Computed values

| Formula | Space group | System | Theory | Result |
|---|---|---|---|---|
| CdHgSTe | No. 156 | (11-20) facet, 4.4 Å thick film | HSE | ionization energy 6.1 eV |
| rhombohedral Sb2Te3 | R-3m | sheet, 2 layers | PBE+D3(BJ) | cleavage energy 0.5 J/m² |
| Cd2HgSSe2 | No. 44 | Al_Hg center, 1 out of 5 | GGA-PBEsol | unit cell dimension a 4.234 angstrom; unit cell dimension b 4.282 angstrom; c-axis length 17.82 angstrom; average distance from the impurity site to the 4 nearest atoms 2.359 angstrom; volume change per atom -0.908 % |
| SiGe3N4O2 | No. 1 | - | DFT-LDA | average electron effective mass 0.37 m₀ |